{"formula": "aqueous conversion of [WO(OH)2(H2O)3]⁺ (distorted octahedral, doublet) to [WO(OH)2(H2O)2]⁺ (square pyramidal, doublet)", "case": "balanced by liquid water", "xc": "LC-ωPBE-D3(BJ)/SMD//B3LYP-D4 with no outer waters", "remark": "not checked against measurements", "standard Gibbs energy change at 25 °C [kJ/mol]": 7.9}
{"formula": "the aqueous conversion of [In(C3H5NO2S)(H2O)4]⁺ (distorted octahedral, singlet, ligand bound by 1 amine N and 1 thiol S) to [In(C3H5NO2S)(H2O)3]⁺ (octahedral, singlet, ligand bound by 1 amine N, 1 carboxyl O and 1 thiol S)", "case": "balanced by liquid water; ligand, in any protonation state: L-cysteinate", "xc": "r2SCAN-D4/SMD//B3LYP-D4 with no outer waters", "remark": "not checked against measurements", "standard Gibbs energy change at 25 °C [kJ/mol]": -8.6}
{"formula": "aqueous conversion of [Co(HO2)2(H2O)3] (trigonal bipyramidal, quartet, ligand bound by 2 O, protonated at O ×2) to [Co(HO2)2(H2O)4] (octahedral, quartet, ligand bound by 2 O, protonated at O ×2)", "case": "balanced by liquid water; ligand, in any protonation state: peroxide", "xc": "r2SCAN-D4/SMD//B3LYP-D4 with no outer waters", "remark": "not checked against measurements", "standard Gibbs energy change at 25 °C [kJ/mol]": 14.9}
{"formula": "aqueous conversion of [In(C6H5O)(H2O)5]²⁺ (octahedral, singlet, ligand bound by 1 phenolic O) to [In(C6H5O)(H2O)6]²⁺ (pentagonal bipyramidal, singlet, ligand bound by 1 phenolic O)", "case": "balanced by liquid water; ligand, in any protonation state: phenolate", "xc": "ωB97M-V/SMD//B3LYP-D4 with 12 explicit outer waters and a learned potential's vibrations", "remark": "not checked against measurements; unsure by about 10 kJ/mol", "standard Gibbs energy change at 25 °C [kJ/mol]": 38.0}
{"formula": "aqueous conversion of [Cu(C2H2O2S)(H2O)2]⁻ (distorted T-shaped, singlet, ligand bound by 1 thiol S) to [Cu(C2H2O2S)(H2O)]⁻ (T-shaped, singlet, ligand bound by 1 carboxyl O and 1 thiol S)", "case": "balanced by liquid water; ligand, in any protonation state: thioglycolate", "xc": "ωB97M-V/SMD//B3LYP-D4 with no outer waters", "remark": "not checked against measurements", "standard Gibbs energy change at 25 °C [kJ/mol]": -10.4}
{"formula": "aqueous conversion of [Fe(C2H7O7P2)(H2O)4]²⁺ (octahedral, sextet, ligand bound by 2 phosphoryl O, protonated at alcohol O and phosphoryl O ×3) to [Fe(C2H7O7P2)(H2O)5]²⁺ (octahedral, sextet, ligand bound by 1 phosphoryl O, protonated at alcohol O and phosphoryl O ×3)", "case": "balanced by liquid water; ligand, in any protonation state: 1-hydroxyethane-1,1-diphosphonate", "xc": "ωB97M-V/SMD//B3LYP-D4 with 12 explicit outer waters and a learned potential's vibrations", "remark": "not checked against measurements; unsure by about 10 kJ/mol", "standard Gibbs energy change at 25 °C [kJ/mol]": 34.0}
{"formula": "aqueous conversion of [VO2(H2PO4)(OH)]⁻ (tetrahedral, singlet, ligand bound by 1 phosphoryl O, protonated at phosphoryl O ×2) to [VO2(HPO4)(H2O)]⁻ (trigonal bipyramidal, singlet, ligand bound by 2 phosphoryl O, protonated at phosphoryl O)", "case": "balanced by liquid water; ligand, in any protonation state: phosphate", "xc": "ωB97M-V/SMD//B3LYP-D4 with no outer waters", "remark": "not checked against measurements", "standard Gibbs energy change at 25 °C [kJ/mol]": 11.1}
{"formula": "aqueous conversion of C6H9NO6 (singlet, protonated at amine N and carboxyl O ×2) to C6H9NO6 (singlet, closed by a hydrogen bond from an acidic OH to another of its oxygens, protonated at carboxyl O ×3)", "case": "ligand, in any protonation state: nitrilotriacetate", "xc": "LC-ωPBE-D3(BJ)/SMD//B3LYP-D4 with no outer waters", "remark": "not checked against measurements", "standard Gibbs energy change at 25 °C [kJ/mol]": -1.5}
{"formula": "aqueous conversion of [Pb(C2H3O2)(H2O)3]⁺ (roughly square pyramidal, singlet, ligand bound by 2 carboxyl O) to [Pb(C2H3O2)(H2O)2]⁺ (pyramidal, with the ion at the apex, singlet, ligand bound by 2 carboxyl O)", "case": "balanced by liquid water; ligand, in any protonation state: acetate", "xc": "r2SCAN-D4/SMD//B3LYP-D4 with no outer waters", "remark": "not checked against measurements", "standard Gibbs energy change at 25 °C [kJ/mol]": 3.9}
{"formula": "aqueous conversion of [Fe(C2H4NO2)(OH)(H2O)3]⁺ (octahedral, sextet, ligand bound by 1 amine N and 1 carboxyl O) to [Fe(C2H4NO2)(OH)(H2O)2]⁺ (square pyramidal, sextet, ligand bound by 1 amine N and 1 carboxyl O)", "case": "balanced by liquid water; ligand, in any protonation state: glycinate", "xc": "LC-ωPBE-D3(BJ)/SMD//B3LYP-D4 with no outer waters", "remark": "not checked against measurements", "standard Gibbs energy change at 25 °C [kJ/mol]": 9.6}
{"formula": "aqueous conversion of [Hf(CH3O3S)(OH)3(H2O)2] (distorted octahedral, singlet, ligand bound by 1 sulfuryl O) to [Hf(CH3O3S)(OH)3(H2O)3] (capped octahedral, singlet, ligand bound by 1 sulfuryl O)", "case": "balanced by liquid water; ligand, in any protonation state: methanesulfonate", "xc": "r2SCAN-D4/SMD//B3LYP-D4 with no outer waters", "remark": "not checked against measurements", "standard Gibbs energy change at 25 °C [kJ/mol]": 21.4}
{"formula": "aqueous conversion of [Ca(HO2)(H2O)6]⁺ (distorted dodecahedral, singlet, ligand bound by 1 O and 1 OH, protonated at coordinated O) to [Ca(HO2)(H2O)7]⁺ (square antiprismatic, singlet, ligand bound by 1 OH, protonated at coordinated O)", "case": "balanced by liquid water; ligand, in any protonation state: peroxide", "xc": "r2SCAN-D4/SMD//B3LYP-D4 with no outer waters", "remark": "not checked against measurements", "standard Gibbs energy change at 25 °C [kJ/mol]": 2.8}
{"formula": "aqueous conversion of [Pb(CH2N5)(H2O)4]⁺ (square pyramidal, singlet, ligand bound by 1 ring N) to [Pb(CH2N5)(H2O)5]⁺ (pentagonal pyramidal, singlet, ligand bound by 1 ring N)", "case": "balanced by liquid water; ligand, in any protonation state: 5-aminotetrazolate", "xc": "ωB97M-V/SMD//B3LYP-D4 with 12 explicit outer waters and a learned potential's vibrations", "remark": "not checked against measurements; unsure by about 10 kJ/mol", "standard Gibbs energy change at 25 °C [kJ/mol]": 8.0}
{"formula": "the aqueous conversion of [Hf(C2H4NO2)(OH)4]⁻ (distorted octahedral, singlet, ligand bound by 1 amine N and 1 carboxyl O) to [Hf(C2H4NO2)(OH)4(H2O)]⁻ (octahedral, singlet, ligand bound by 1 carboxyl O)", "case": "balanced by liquid water; ligand, in any protonation state: glycinate", "xc": "LC-ωPBE-D3(BJ)/SMD//B3LYP-D4 with no outer waters", "remark": "not checked against measurements", "standard Gibbs energy change at 25 °C [kJ/mol]": 30.1}
{"formula": "aqueous conversion of [Al(HO2)(OH)(H2O)4]⁺ (octahedral, singlet, ligand bound by 1 O, protonated at O) to [Al(HO2)(OH)(H2O)3]⁺ (trigonal bipyramidal, singlet, ligand bound by 1 O, protonated at O)", "case": "balanced by liquid water; ligand, in any protonation state: peroxide", "xc": "r2SCAN-D4/SMD//B3LYP-D4 with no outer waters", "remark": "not checked against measurements", "standard Gibbs energy change at 25 °C [kJ/mol]": 8.9}
{"formula": "aqueous conversion of [MoO2(C6H6O7)(OH)]⁻ (octahedral, singlet, ligand bound by 1 alcohol O and 2 carboxyl O, protonated at carboxyl O ×2) to [MoO2(C6H6O7)(OH)(H2O)]⁻ (octahedral, singlet, ligand bound by 1 alcohol O and 1 carboxyl O, protonated at carboxyl O ×2)", "case": "balanced by liquid water; ligand, in any protonation state: citrate", "xc": "ωB97M-V/SMD//B3LYP-D4 with 12 explicit outer waters and a learned potential's vibrations", "remark": "not checked against measurements; unsure by about 10 kJ/mol", "standard Gibbs energy change at 25 °C [kJ/mol]": 20.0}
{"formula": "the aqueous conversion of [Ga(H2PO4)2(H2O)4]⁺ (octahedral, singlet, ligand bound by 2 phosphoryl O, protonated at phosphoryl O ×4) to [Ga(H2PO4)(H3PO4)(OH)(H2O)3]⁺ (octahedral, singlet, ligand bound by 2 phosphoryl O, protonated at phosphoryl O ×5)", "case": "balanced by liquid water; ligand, in any protonation state: phosphate", "xc": "r2SCAN-D4/SMD//B3LYP-D4 with no outer waters", "remark": "not checked against measurements", "standard Gibbs energy change at 25 °C [kJ/mol]": 3.1}
{"formula": "aqueous conversion of [La(C5H7O2)(H2O)7]²⁺ (tricapped trigonal prismatic, singlet, ligand bound by 2 carbonyl O) to [La(C5H7O2)(H2O)5]²⁺ (capped octahedral, singlet, ligand bound by 2 carbonyl O)", "case": "balanced by liquid water; ligand, in any protonation state: acetylacetonate", "xc": "r2SCAN-D4/SMD//B3LYP-D4 with no outer waters", "remark": "not checked against measurements", "standard Gibbs energy change at 25 °C [kJ/mol]": 13.4}
{"formula": "aqueous conversion of [Ga(C2H5O7P2)(OH)(H2O)2]⁻ (trigonal bipyramidal, singlet, ligand bound by 2 phosphoryl O, protonated at alcohol O and phosphoryl O) to [Ga(C2H6O7P2)(OH)2(H2O)]⁻ (trigonal bipyramidal, singlet, ligand bound by 2 phosphoryl O, protonated at alcohol O and phosphoryl O ×2)", "case": "balanced by liquid water; ligand, in any protonation state: 1-hydroxyethane-1,1-diphosphonate", "xc": "LC-ωPBE-D3(BJ)/SMD//B3LYP-D4 with no outer waters", "remark": "not checked against measurements", "standard Gibbs energy change at 25 °C [kJ/mol]": 6.5}
{"formula": "aqueous conversion of [In(C4H5O6)(H2O)5]²⁺ (octahedral, singlet, ligand bound by 1 carboxyl O, protonated at alcohol O ×2 and carboxyl O) to [In(C4H5O6)(H2O)6]²⁺ (capped trigonal prismatic, singlet, ligand bound by 1 carboxyl O, protonated at alcohol O ×2 and carboxyl O)", "case": "balanced by liquid water; ligand, in any protonation state: L-tartrate", "xc": "ωB97M-V/SMD//B3LYP-D4 with no outer waters", "remark": "not checked against measurements", "standard Gibbs energy change at 25 °C [kJ/mol]": 13.3}
{"formula": "aqueous conversion of [Cd(C3H3N2)(H2O)5]⁺ (octahedral, singlet, ligand bound by 1 ring N) to [Cd(C3H4N2)(OH)(H2O)3]⁺ (square pyramidal, singlet, ligand bound by 1 ring N, protonated at ring N)", "case": "balanced by liquid water; ligand, in any protonation state: pyrazole", "xc": "ωB97M-V/SMD//B3LYP-D4 with no outer waters", "remark": "not checked against measurements", "standard Gibbs energy change at 25 °C [kJ/mol]": 1.4}
{"formula": "aqueous conversion of [Ru(C7H4O3)(H2O)4]⁺ (octahedral, doublet, ligand bound by 1 carboxyl O and 1 phenolic O) to [Ru(C7H5O3)(OH)(H2O)3]⁺ (octahedral, doublet, ligand bound by 1 carboxyl O and 1 phenolic O, protonated at carboxyl O)", "case": "balanced by liquid water; ligand, in any protonation state: salicylate", "xc": "r2SCAN-D4/SMD//B3LYP-D4 with no outer waters", "remark": "not checked against measurements", "standard Gibbs energy change at 25 °C [kJ/mol]": 2.1}
{"formula": "the aqueous conversion of [RuO3(OH)2]²⁻ (trigonal bipyramidal, triplet) to [RuO4]²⁻ (tetrahedral, triplet)", "case": "balanced by liquid water", "xc": "ωB97M-V/SMD//B3LYP-D4 with no outer waters", "remark": "not checked against measurements", "standard Gibbs energy change at 25 °C [kJ/mol]": 16.9}
{"formula": "aqueous conversion of [Hf(H3SiO4)(OH)3(H2O)2] (distorted octahedral, singlet, ligand bound by 1 O, protonated at O ×3) to [Hf(H3SiO4)(OH)3(H2O)3] (pentagonal bipyramidal, singlet, ligand bound by 1 O, protonated at O ×3)", "case": "balanced by liquid water; ligand, in any protonation state: silicate", "xc": "r2SCAN-D4/SMD//B3LYP-D4 with no outer waters", "remark": "not checked against measurements", "standard Gibbs energy change at 25 °C [kJ/mol]": 29.5}
{"formula": "aqueous conversion of [InCl(H2O)5]²⁺ (octahedral, singlet) to [InCl(H2O)6]²⁺ (pentagonal bipyramidal, singlet)", "case": "balanced by liquid water", "xc": "PBE0-D3(BJ)/SMD//B3LYP-D4 with no outer waters", "remark": "not checked against measurements", "standard Gibbs energy change at 25 °C [kJ/mol]": 22.6}
{"formula": "aqueous conversion of [Co(C2H6O7P2)(H2O)4] (octahedral, quartet, ligand bound by 2 phosphoryl O, protonated at alcohol O and phosphoryl O ×2) to [Co(C2H6O7P2)(H2O)5] (octahedral, quartet, ligand bound by 1 phosphoryl O, protonated at alcohol O and phosphoryl O ×2)", "case": "balanced by liquid water; ligand, in any protonation state: 1-hydroxyethane-1,1-diphosphonate", "xc": "ωB97M-V/SMD//B3LYP-D4 with no outer waters", "remark": "not checked against measurements", "standard Gibbs energy change at 25 °C [kJ/mol]": 9.6}
{"formula": "aqueous conversion of [Si(C2O4)2(OH)(H2O)]⁻ (octahedral, singlet, ligand bound by 4 carboxyl O) to [Si(C2HO4)(C2O4)(OH)2]⁻ (trigonal bipyramidal, singlet, ligand bound by 3 carboxyl O, protonated at carboxyl O)", "case": "balanced by liquid water; ligand, in any protonation state: oxalate", "xc": "r2SCAN-D4/SMD//B3LYP-D4 with no outer waters", "remark": "not checked against measurements", "standard Gibbs energy change at 25 °C [kJ/mol]": 9.0}
{"formula": "the aqueous conversion of [Co(NO3)(H2O)5]²⁺ (octahedral, singlet, ligand bound by 1 O) to [Co(NO3)(H2O)5]²⁺ (pentagonal bipyramidal, quintet, ligand bound by 2 O)", "case": "ligand, in any protonation state: nitrate", "xc": "ωB97M-V/SMD//B3LYP-D4 with no outer waters", "remark": "not checked against measurements", "standard Gibbs energy change at 25 °C [kJ/mol]": 46.4}
{"formula": "aqueous conversion of [Sc(HO2)(H2O)5]²⁺ (pentagonal bipyramidal, singlet, ligand bound by 1 O and 1 OH, protonated at coordinated O) to [Sc(HO2)(H2O)6]²⁺ (dodecahedral, singlet, ligand bound by 1 O and 1 OH, protonated at coordinated O)", "case": "balanced by liquid water; ligand, in any protonation state: peroxide", "xc": "ωB97M-V/SMD//B3LYP-D4 with 12 explicit outer waters and a learned potential's vibrations", "remark": "not checked against measurements; unsure by about 10 kJ/mol", "standard Gibbs energy change at 25 °C [kJ/mol]": 10.0}
{"formula": "aqueous conversion of [Mn(HO2)(H2O)5]⁺ (octahedral, sextet, ligand bound by 1 O, protonated at O) to [Mn(HO2)(H2O)4]⁺ (trigonal bipyramidal, sextet, ligand bound by 1 O, protonated at O)", "case": "balanced by liquid water; ligand, in any protonation state: peroxide", "xc": "LC-ωPBE-D3(BJ)/SMD//B3LYP-D4 with no outer waters", "remark": "not checked against measurements", "standard Gibbs energy change at 25 °C [kJ/mol]": 2.2}
{"formula": "the aqueous conversion of [Zn(C4H4O6)(H2O)5] (octahedral, singlet, ligand bound by 1 carboxyl O, protonated at alcohol O ×2) to [Zn(C4H4O6)(H2O)3] (octahedral, singlet, ligand bound by 1 alcohol OH and 2 carboxyl O, protonated at alcohol O and coordinated alcohol O)", "case": "balanced by liquid water; ligand, in any protonation state: L-tartrate", "xc": "ωB97M-V/SMD//B3LYP-D4 with 12 explicit outer waters and a learned potential's vibrations", "remark": "not checked against measurements; unsure by about 10 kJ/mol", "standard Gibbs energy change at 25 °C [kJ/mol]": 8.0}
{"formula": "aqueous conversion of [Ni(HO2)3(H2O)3]⁻ (octahedral, triplet, ligand bound by 3 O, protonated at O ×3) to [Ni(HO2)2(H2O2)(OH)(H2O)2]⁻ (octahedral, triplet, ligand bound by 2 O and 1 OH, protonated at O ×3 and coordinated O)", "case": "balanced by liquid water; ligand, in any protonation state: peroxide", "xc": "ωB97M-V/SMD//B3LYP-D4 with no outer waters", "remark": "not checked against measurements", "standard Gibbs energy change at 25 °C [kJ/mol]": 2.8}